[harmonic transition-state theory on optB88-vdW//rev-vdW-DF2] SiH2CH2CHCH2* → CH2CHCH2* + SiH2* over the Si-terminated (011) facet of PtSi (b < a < c) (remark: the same calculation in rev-vdW-DF2 missed its lab check on barriers): log10(k_1/s⁻¹), forward step, T = 200 °C = 5.9, log10(k_1/s⁻¹), forward step, T = 300 °C = 7.4, log10(k_1/s⁻¹), forward step, T = 400 °C = 8.4, log10 of the backward rate constant in site⁻¹ s⁻¹ at 300 °C and unit coverages = 8.7
[HSE06] Al7InN8 [Cm, monoclinic], Co interstitial (Co_{i}), ordered alloy (remark: a lower state may be missing; a charge may not be stable; this method missed its lab check): lowest stable net charge = -1 e
[r2SCAN+rVV10 on r2SCAN geometries] copper (Cu) [Fm-3m, cubic], brittle cleavage along a (111) sheet of Te solutes occupying Cu lattice sites, Te coverage 4.52 atoms nm⁻² or 1 per 4 primitive 1×1 cells, no net cell charge, cleavage through a 2.06 Å interlayer gap (remark: the same calculation in r2SCAN missed its lab check): change in relaxed work of separation per Te atom (bulk-to-surface segregation energy, negative if embrittling) = -2.93 eV, relative change in relaxed W_sep vs. the pure crystal = -56.9 %
[r2SCAN ΔSCF on r2SCAN+rVV10 geometries] bare monoclinic HfO2(-111), surface Hf atom (bonded to 6 O, and to O of the adsorbate; 1.3 Å below the adsorbate-free surface's top heavy atom; one of 2 alike) beside reacted acetylacetone (enol) (split into C5H7O2 (on Hf) and H (on O)), coverage 0.76 per nm² (remark: its lab check passed, but had no case like this; its calibration, in a metal, may not carry over; other products may be lower; less sure for a transition metal in a compound): hafnium 4f7/2 ionisation energy referred to the adsorbate-free surface's vacuum level after calibration against a single measured line = 21.66 eV
[RPBE on r2SCAN geometries] copper dialuminide (CuAl2) [I4/mcm, tetragonal], Li on the Al site (LiAl) (remark: not checked against measurements): dissolution energy of Li with elemental bulk Li and Al as reference states = 0.08 eV
[optB88-vdW//rev-vdW-DF2] reaction C5H6* → C5H5* + H* on the Ir(211) surface (remark: the same calculation in rev-vdW-DF2 missed its lab check): intrinsic activation energy of the surface step, from the adsorbed reactant = 0.82 eV, saddle-point energy with respect to the gaseous reactant = -2.38 eV
[PBEsol + Boltzmann transport with a constant mean free path] niobium monoxide (NbO) [Pm-3m, cubic], after r2SCAN structural relaxation (remark: not checked against measurements): transverse Lorentz-force magnetoresistance Δρ/ρ (mean over three axes, B × MFP = 100 T nm) = 1.2 %, transverse Lorentz-force magnetoresistance Δρ/ρ (mean over three axes, B × MFP = 1000 T nm) = 33 %, longitudinal orbital MR (three-axis average, field × mean free path = 100 T nm) = 0.61 %, longitudinal orbital MR (three-axis average, field × mean free path = 1000 T nm) = 19 %
[transition-state theory on r2SCAN-D4//PBE0-D3(BJ)] gas-phase reaction V(NMe2)4 + HF → VF(NMe2)3 + HNMe2 (remark: not checked against measurements; the reactants first form a complex; the barrier from the reactants' complex may be much higher; at the collision or kT/h limit): log10 k_eff (s⁻¹) per molecule at 100 Pa co-reactant pressure and 200 °C = 6.9
[r²SCAN] N-decorated O vacancy near the interface of amorphous Al2O3 on amorphous In3GaZn2O8, in the amorphous In3GaZn2O8, 0.4 Å away from interface 1 (remark: one site in one model; one charge is only metastable; the glass itself may hold the carrier; the same calculation in HSE06 missed its lab check): 0/-1 trap level above the valence band edge of amorphous In3GaZn2O8 = 1.48 eV
[HSE06-D3(BJ)//r2SCAN+rVV10] bulk solid phase of CuCl2 [C2/m], etch reaction CuCl2(s) + 2 NH3(g) → CuCl2(NH3)2(g) (remark: only r2SCAN+rVV10 has a lab check's verdict): ΔE_rxn per atom removed (overall reaction) = -0.25 eV
[LAK on r2SCAN geometries] amorphous ternary oxide containing indium and zinc in a mole ratio of 1 to 5, O atom (bonded to 1 In and 3 Zn; 2.94 Å from the defect) (the higher in coupling of 2 such) at an O vacancy (charge 0; the missing O was bonded to 1 In and 4 Zn; nearest metals Zn at 1.7 Å, Zn at 1.7 Å, In at 2.3 Å, Zn at 2.3 Å and Zn at 2.4 Å) (remark: such values missed their lab check; a learned potential made the glass; it may ionize in a larger cell): ¹⁷O quadrupole coupling constant (C_Q) = 1.33 MHz
[r²SCAN] polar orthorhombic ZrO2 whose cation sites are 3.12% Y and 3.12% Sc, with 1.56% of the O sites vacant to compensate, stress-free, one SQS (Zr30YScO63), homogeneous switching, polar layers become spacers and spacers become polar (remark: the same calculation in r2SCAN+rVV10 missed its lab check; real films switch at far lower fields): intrinsic E_c from the steepest slope of the path (forward) = 8.7 MV/cm, E_c (intrinsic, max. path slope, backward) = 6.2 MV/cm
[RPBE] 6.9 Si atoms/nm² at the interface between CsCl-type NiAl(110) and CsCl-type NiAl(110), stack order bottom → top, close-packed rows ∥ (remark: the same calculation in r2SCAN missed its lab check; an idealized interface; the parted faces rebuild; a lower structure may exist): lowest work of separation over all cuts = 2.63 J/m^2
[DD-RSH-CAM] PZT 50/50 (Pb2ZrTiO6) [R3m, rhombohedral], Mo on the Zr site (MoZr): closest molybdenum–oxygen distance, charge state -1 = 2.07 Å, displacement of Mo from the lattice site in charge state -1 = 0.14 Å, closest molybdenum–oxygen distance, charge state -3 = 2.07 Å, displacement of Mo from the lattice site in charge state -3 = 0.12 Å
[DD-PBE0] substitutional N at the O site in a-InGaZnO with In:Ga:Zn = 1:1:2, O site, d(Ga–O) = 1.79, 1.85 Å and d(Zn–O) = 1.94 Å in the defect-free cell (remark: a learned potential made the glass; not checked against measurements, and a related check on crystals missed; a single hole may be bound too weakly; one site in one model): charge-state transition level (+1/0) under the CBM = 1.12 eV, charge-state transition level (0/-1) under the CBM = 1.50 eV, charge-state transition level (+1/0) referenced to the VBM = 2.39 eV, charge-state transition level (0/-1) referenced to the VBM = 2.00 eV
[HSE06+D3(BJ)//r2SCAN+rVV10] Ni_4 on Si(111):CH3, one CH3 per outermost Si atom, putative global minimum, unreacted with the surface (remark: the same calculation in r2SCAN+rVV10 missed its lab check; an atom lies within the surface; may include a change of the surface itself; includes the cost of raising sunken adatoms to the surface; the flat form isn't level): E_b = [n E_adatom/slab − E_cluster/slab − (n − 1) E_slab]/n = -0.17 eV
[PBE0-D3(BJ)] gas-phase reaction ZrCp2(OiPr)2 → ZrCp2H(OiPr) + Me2CO (remark: not checked against measurements): molar enthalpy of reaction, Δ_rH_m, at 298 K = 176.1 kJ mol⁻¹, reaction entropy at a temperature of 298 K and a pressure of 1 bar = 197 J/(mol K)
[B2GP-PLYP-D3(BJ)//ωB97X-D3(BJ)] gas-phase dissociative ionization e⁻ + MeOCH2CH2OMe → CH3OCH2CH2O + CH3⁺ + 2 e⁻, parent molecule: 1,2-dimethoxyethane (remark: this method's mean absolute error is over its lab check's limit): reaction threshold energy from thermochemistry at 0 K = 13.19 eV
[r2SCAN+rVV10] one K atom on free-standing monolayer 1T-PtS2 with one S vacancy in the upper face, where it lands from above (remark: this method missed its lab check): height above the mid-plane of the sheet = 2.82 Å
[r2SCAN with half a core hole] amorphous InGaZnO_x (In/Ga/Zn molar ratio 1/3/2), O atom (neighbours Ga at 1.85 Å (which has 4 O), Ga at 1.86 Å (4 O), In at 2.15 Å (5 O)), pristine, quenched model 3, 1 eV broadening, energies calibrated against the measured ZnO peak (remark: such values missed their lab check; a learned potential made the glass): O K-edge onset energy (σ = 0.25 Mb) = 532.70 eV, spectral centroid E_c of the oxygen K-edge absorption in the range 528 to 548 eV = 539.19 eV, location of the 1st of 2 maxima in the O K-edge absorption cross-section = 535.5 eV, photon energy of O K-edge absorption peak 2 of 2 = 538.1 eV
[r2SCAN+rVV10] polar orthorhombic Hf0.5Zr0.5O2 (space group 29) with cation-site Sr at 3.12% and compensating O vacancies on 1.56% of the O sublattice, (001) film, ε_xx = ε_yy = 0%, single SQS cell (Zr16Hf15SrO63): cell volume per cation = 33.77 Å3, average anion off-centering along the polar direction, relative to the fluorite sites = 0.281 Å, half the trace of the in-plane stress tensor (tensile positive) = 0.1 GPa
[ωB97M-V//ωB97X-D3(BJ)] gaseous Zr(CH2tBu)Cl3, name: trichloro(neopentyl)zirconium: E(cation, rearranged minimum) − E(cation, neutral geometry) = -0.88 eV, anion relaxation energy (E_relaxed − E_neutral geometry) = -0.51 eV
[a collision-limit estimate on r2SCAN-D4//PBE0-D3(BJ)] gas-phase reaction [Ge(OiPr)2]2 → 2 Ge(OiPr)2 (remark: not checked against measurements; at the collision or kT/h limit): upper bound on log10(k∞/s⁻¹) at 400 °C = 13.1
[r2SCAN ΔSCF on HSE06 geometries] SiO2 on (001) silicon, O atom (bonded to 3 Si at 1.76 to 1.85 Å; 1.8 Å from the defect's centre; 4.3 Å into the amorphous SiO2 from the interface) at a Si dangling bond (backed by three O) (charge +1; 3.4 Å into the amorphous SiO2 from the interface) in a stack (remark: atoms' shifts narrowly missed their lab check; one small model of the interface): ΔE_B(O 1s) relative to the same atom in the defect-free system = 2.70 eV